Q: What does r²SCAN+rVV10 give for a wurtzite ZnO(0001) film sandwiched between Zr-terminated ZrN(111) electrodes under short-circuit conditions (monodomain film 8 cation layers thick, rock-salt-type ZrN strained into registry with it) (remark: not checked against measurements; an interface reacted; sensitive to the k-mesh; a band edge is near the Fermi level in r2SCAN+rVV10, so carriers may spill into the film)?
A: The D-field in the middle of the film is 84.6 μC/cm².

Task: estimate the r2SCAN result for the bound B–vacancy pair, with the vacancy on the Al site, in V2AlC (P63/mmc) (B adjacent to 6 V and 6 Al) (remark: rough, from a coarse k-mesh).
Answer: relaxation volume ΔV_rel -7.2 Å3

Task: estimate the r²SCAN+rVV10//rev-vdW-DF2 result for the reaction H2* → 2 H* on Rh(211) precovered with 2.8 CH2CHCH2 per nm² (1.07 nm² cell) (remark: not checked against measurements; an adsorbed state may be short-lived; it may split as it lands; the slab's lower magnetic state isn't used).
Answer: reaction energy relative to isolated adsorbed species, without coadsorbate interactions -0.65 eV

Q: What does harmonic transition-state theory on rev-vdW-DF2 give for the surface reaction Co(CH2CHCH2)(CO)3(ads) → Co(CH2CHCH)(CO)3(ads) + H(ads) on Co/Si-terminated CoSi(100) initially covered with 5.1 I adatoms per nm² (slab cell with a surface area of 1.56 nm²) (remark: this method missed its lab check on clean surfaces' barriers; may be too fast, as any rise to the separated fragments isn't counted)?
A: The 200 °C forward rate constant, log10(k/s⁻¹) is -6.7, the 300 °C forward rate constant, log10(k/s⁻¹) is -3.7, the 400 °C forward rate constant, log10(k/s⁻¹) is -1.6 and the decadic logarithm of the reactive sticking coefficient at 300 °C in the absence of blocking by the layer is -18.0.

Task: estimate the rev-vdW-DF2//r²SCAN+rVV10 result for HBr adsorbed on fluorinated bixbyite Y2O3(111) with 9.3 F per nm² (associative (non-dissociative) adsorption at 0.52 nm⁻²) (remark: not checked against measurements; partly dissociated, with a bond stretched by over 18%; one of several forms of this termination; at best metastable, as a reacted form is lower in r2SCAN+rVV10; a bond of the surface opens).
Answer: binding energy to the surface (negative if bound) -0.39 eV

Task: estimate the r2SCAN result for an O atom (bonded to 2 In and 2 Zn; 3.91 Å from the defect) at an O vacancy (charge 0; the missing O was bonded to 3 In; nearest metals In at 1.9 Å, In at 2.0 Å, In at 2.5 Å, Zn at 3.0 Å and Zn at 3.1 Å) in a-InZnO (In:Zn = 2:1) (remark: not checked against measurements; a learned potential made the glass; with the core hole its sign may differ).
Answer: initial-state O 1s binding energy relative to the average for oxygen in the defect-free film 0.28 eV and O 1s binding energy shift in the initial-state approximation, relative to the same atom without the defect 0.05 eV

Task: estimate the LAK on r²SCAN geometries result for Ga-doped ZnTe (F-43m, 2.8×10²⁰ cm⁻³, 1.56% of Zn sites substituted) (neutral dopant repeated periodically, cell clamped at the dopant-free r2SCAN+rVV10 lattice, SO coupling ignored) (remark: not checked against measurements).
Answer: doping-induced valence band edge shift (aligned at the host cores) -0.005 eV, fraction of spectral weight preserved at the valence band edge 100 %, Ga character at the top of the valence band 0.1 % and energy of the minority-spin valence band edge relative to the majority-spin edge 0.005 eV

Q: What does PBEsol + harmonic transition-state theory on rescaled r²SCAN geometries and vibrations give for interstitial Cl (Cl_i) diffusion in TiAl (P4/mmm) (along the slowest direction, in the (001) plane) (remark: not checked against measurements; run without spin, though r2SCAN would give the crystal moments; most of the impurity would be trapped at vacancies, so a measured diffusivity would be lower)?
A: The log10 of the diffusion coefficient in m²/s at 100 °C is -29.2, the log10 of the diffusion coefficient in m²/s at 400 °C is -18.9, the log10 of the diffusion coefficient in m²/s at 800 °C is -14.1, the activation energy for diffusion from the Arrhenius slope at 400 °C is 1.71 eV and the log₁₀ of the diffusivity prefactor in m²/s at 400 °C is -6.1.

Task: estimate the r2SCAN result for W transport along the (20-21)/[1-210] symmetric tilt grain boundary in hexagonal close-packed Ru (remark: this method missed its lab check).
Answer: activation energy Q for diffusion parallel to [1-210], incl. any defect formation 3.16 eV, activation energy Q for diffusion parallel to [10-1-4], incl. any defect formation 4.39 eV, minimum activation energy over directions, referenced to bulk diffusion -2.11 eV and lowest grain-boundary diffusion activation energy relative to bulk, including the segregation energy -2.31 eV

Q: What does r²SCAN with semicore states give for an O atom (bonded to 3 Ga at 1.85 to 2.05 Å) in amorphous Ga2O3 (defect-free, quenched sample 8) (remark: such values missed their lab check; a learned potential made the glass)?
A: The ¹⁷O quadrupole coupling C_Q (eQV_zz/h) is 6.14 MHz.

Q: What does LC-ωPBE-D3(BJ)/SMD//B3LYP-D4 give for the aqueous oxidation of the Si-H bond of Si(SiH3)F2-H (a cluster model of silicon) by ClO⁻ (3 further explicit waters, etchant at 1 mol/L, multistep oxidation) (remark: this method missed its lab check; only the oxidant's O transfer was searched, and its Cl transfer may be much faster)?
A: The effective activation Gibbs energy at 25 °C (maximum rise above the lowest preceding minimum, reactants included) is 74.6 kJ/mol and the lg(k/s⁻¹) per bond from Eyring theory at 25 °C and c(etchant) = 1 mol/L is -0.3.

Task: estimate the r2SCAN result for vacancy-mediated Na diffusion in PtAl2 (Fm-3m) (replacing aluminum, with an aluminum-site vacancy as its partner) (remark: not checked against measurements; activation energies built on it missed their lab check).
Answer: Em (3D) 1.00 eV and peak energy of the highest impurity–vacancy exchange step, measured from the most strongly bound impurity–vacancy pair 1.00 eV

Q: What does HSE06 ΔSCF give for a Si atom (bonded to 1 H at 1.47 Å, 1 O at 1.66 Å and 2 N at 1.70 to 1.71 Å; 2.1 Å from the defect's centre; 3.5 Å into the amorphous Si2N2O from the interface) at an N vacancy (charge 0; spin moment 1 μB; 2.7 Å into the amorphous Si2N2O from the interface) in a stack of Si2N2O on Si(001) (remark: atoms' shifts narrowly missed their lab check; one small model of the interface; the mean of any spin-split line; atoms move off their sites; the frozen core made Si's shifts 12% too large in test molecules; includes this model's interface dipole)?
A: The Si 2p BE shift (zero at the mean line inside defect-free Si) is 2.44 eV.

Q: What does r²SCAN+rVV10 give for the reaction O(surface) + H2S(g) → S(surface) + H2O(g) on rearranged form of bare monoclinic ZrO2(001), after replacing 2.8 O per nm² by S (1.07 nm² slab cell) (remark: not checked against measurements)?
A: The mean ΔE_rxn from zero up to this coverage is -0.30 eV and the mean energy change of the reaction on going from 0.9 nm⁻² to this coverage is -0.26 eV.

Q: What does r²SCAN+rVV10 give for the B20 CoSi(001) / one sheet of graphene / B20 CoSi(001) junction (stack given bottom to top, 4:15:4 coincidence cells, strain up to 1.5%, sequential in-plane rotations 7° then 7° of the close-packed rows relative to the layer below, sheet referenced to its zigzag rows) (remark: the same calculation in r2SCAN missed its lab check; an idealized interface; it has moments that may be an artifact; a lower structure may exist)?
A: The work of adhesion (between the lower CoSi and the graphene) is 0.46 J/m².

Task: estimate the r²SCAN with semicore states result for an O atom (bonded to 3 Ga at 1.86 to 2.09 Å) in amorphous In-Ga-Zn oxide (In:Ga:Zn = 2:3:1) (defect-free, quenched sample 7) (remark: such values missed their lab check; a learned potential made the glass).
Answer: ¹⁷O quadrupole coupling C_Q (eQV_zz/h) 4.21 MHz

Q: What does rev-vdW-DF2 give for an ordered monolayer of the phosphonic acid C11H23O3P (R-PO(OH)2 → RPO3H* + ½ H2, R = undec-10-enyl) on adsorbate-free Cu(100) surface (2-molecule cell, 5.26 molecules/nm²) (remark: not checked against measurements)?
A: The work function of the unfunctionalized surface is 4.81 eV.

Task: estimate the rev-vdW-DF2 result for an ordered monolayer of the alcohol C8H18O (R-OH → RO* + H*, R = octyl, H* on a surface anion) on bare wurtzite ZnO(10-10) (1-molecule cell, 2.98 molecules/nm²) (remark: this kind of calculation missed its lab check; such tilts were far too large).
Answer: tail tilt angle θ from the surface normal 60 °

Task: estimate the PBEsol result for the band of the scissor of CH2 bonded to C and Ir (mixed with the bend of CH bonded to two C and Ru; one mode per cell) at the reacting site after the step Ru(EtCp)2 → C14H17Ru* + H* (Ru(EtCp)2 dissociates at a C-H bond of an ethyl's CH3) on bare iridium (111) substrate (1.0 nm² per periodic cell) (remark: not checked against measurements; the product may have lower forms).
Answer: IIR per cell (E ⊥ surface) 0.5 km/mol

Q: What does PBEsol give for a perfect crystal of fluorite NiSi2 (pulled normal to (113) at 0 K with the lateral lattice held and no shear, in its smallest cell, which allows no slip, tension positive)?
A: The stress along the loading direction at 18% strain is 24.0 GPa, the stress along the loading direction at 21% strain is 25.6 GPa, the stress along the loading direction at 22.5% strain is 26.1 GPa, the stress along the loading direction at 23.25% strain is 25.8 GPa, the stress along the loading direction at 24% strain is 25.2 GPa and the stress along the loading direction at 27% strain is 22.8 GPa.

Q: What does LC-ωPBE-D3(BJ)/SMD//B3LYP-D4 give for the aqueous cleavage of the Si-O bond of Si(OH)F2-OSiH3 (a cluster model of SiO2) by HF (1 further explicit water, etchant at 1 mol/L, associative path) (remark: this method missed its lab check; the change with temperature is unreliable)?
A: The lg(k/s⁻¹) per bond from Eyring theory at 80 °C and c(etchant) = 1 mol/L is 3.6.

Task: estimate the r²SCAN on r²SCAN+rVV10 geometries result for a surface Hf atom (bonded to 3 O and 3 F, and to Cl of the adsorbate; 2.7 Å below the adsorbate-free surface's top heavy atom) beside intact adsorbed AlCl3 on a-HfO2 with F coverage of 6.7 nm⁻² (θ = 0.84 nm⁻²) (remark: one small patch, and a learned potential made the glass; the surface is metastable, as it has a lower form).
Answer: ground-state QTAIM charge of Hf 2.67 e and Hf Bader charge (core-hole state, incl. hole charge) 2.83 e

Task: estimate the HSE06 result for the O interstitial paired with Mg substituting for Si in 4H-SiC (P63mc) (minimum-energy configuration at every charge state) (remark: not checked against measurements).
Answer: acceptor ionization energy (0/−) 0.91 eV, pressure coefficient of the (0/-1) transition level relative to the valence band maximum 5 meV/GPa and pressure derivative of the (0/-1) level depth below the conduction-band minimum -3 meV/GPa

Task: estimate the optB88-vdW//rev-vdW-DF2 result for Ti(CH3)Cl3* dissociation to Ti(CH2)Cl3* and H* on CH3-precovered (8.8 nm⁻²), Si-terminated C54-TiSi2(111) (slab cell with a surface area of 1.36 nm²) (remark: the same calculation in rev-vdW-DF2 missed its lab check on clean surfaces' barriers; the surface itself rearranges; an adsorbed state may be short-lived; it may split as it lands; the layer rearranges into a higher form than its reference, and a lower one may exist; may include a further rebuilding of the surface).
Answer: activation barrier relative to the adsorbed reactant 2.33 eV